HSE06 (CP2K, on relaxed structures, auxiliary basis: admm-tz2p, mesh: 1) run on boron diffusion via Si⁰–Si²⁺–O in Si(001)/SiO2 interface model A (entry 47, d(Si–Si) = 2.36 Å, ∠Si–O–Si = 147°) with charge q = +1 finished: formation energy referenced to the atom in crystalline Si and the host in the same charge state = 1.83 eV
HSE06 run on Si hopping along Si⁴⁺-O-Si⁴⁺ in amorphous SiO2, model F (across 30: Si-O-Si 135°) with charge +1 finished: formation energy referenced to the atom in crystalline Si and the host in the same charge state = -0.89 eV
HSE06 (VASP, on relaxed structures) run on F hopping along Si³⁺-O-Si⁴⁺ at a Si(111)/SiO2 interface, model B (across 22: Si-O-Si 137°) at -2.4% strain with charge -1 finished: formation energy referenced to the atom in crystalline Si and the host in the same charge state = -2.08 eV